DFT results

[DFT-r2SCAN] C49 zirconium disilicide, neutral Si-site vacancy (V(Si)) (next to 4 Si and 4 Zr), 54-atom host supercell, Si-rich regime: formation energy = 1.37 eV